Within r2SCAN, VW$_2$Si$_6$ (C222, no. 21) is found to have a L* (CIELAB colour) of 77, a CIE 1976 a* coordinate of 1, a yellowness (b*) of 4 and a CIELAB chroma C* of 5.
Within r2SCAN, Rh$_2$CuIn (Fm$\bar{3}$m, no. 225) is found to have a L* (CIELAB colour) of 80, a CIE 1976 a* coordinate of -1, a yellowness (b*) of 1 and a CIELAB chroma C* of 1.
Ag$_8$Ga$_2$Al (C2/m, no. 12) was studied in r2SCAN, where its L* (CIELAB colour) equals 89, its CIE 1976 a* coordinate equals 0.00, its yellowness (b*) equals 5 and its CIELAB chroma C* equals 5.
Within r²SCAN+rVV10, La$_4$GeTeS$_2$ (P2/m, no. 10) is found to have a L* (CIELAB colour) of 58, a CIE 1976 a* coordinate of 2, a yellowness (b*) of -1 and a CIELAB chroma C* of 2.